reaction Ti(N(CH3)2)2Cl2(g) + 3 SiH2Cl2(g) → TiSi2(s) + 2 CH3NCH2(g) + SiCl2(g) + H2(g) + 6 HCl(g)
functional: ωB97M-V with measured sublimation enthalpies and rev-vdW-DF2's formation energy of the solid
remark: this method missed its lab check
reaction enthalpy at 298 K: 7.67 eV

the reaction 5/4 [Al(N(CH3)2)3]2(g) + NiCp(NO)(g) + 1/10 H2(g) → NiAl(s) + 1/2 Al(N(CH3)2)3(g) + AlCp(g) + 3/5 HN(CH3)2(g) + 27/5 CH3NCH2(g) + NH3(g) + H2O(g)
functional: ωB97M(2) with measured sublimation enthalpies and rev-vdW-DF2's formation energy of the solid
remark: the same calculation in ωB97M-V missed its lab check
reaction enthalpy at 298 K: 6.94 eV

reaction MoO2Br2(g) + 3/2 HCHO(g) → Mo(s) + 3/2 CO2(g) + 2 HBr(g) + 1/2 H2O(g)
functional: CCSD(T) with measured sublimation enthalpies
reaction enthalpy at 298 K: -1.08 eV

reaction 5 TaF5(g) + 37/4 SiHCl3(g) + 37/4 H2(g) → Ta5Si3(s) + 25/4 SiF4(g) + 111/4 HCl(g)
functional: ωB97M-V with measured sublimation enthalpies and rev-vdW-DF2's formation energy of the solid
remark: this method missed its lab check
reaction enthalpy at 298 K: 8.62 eV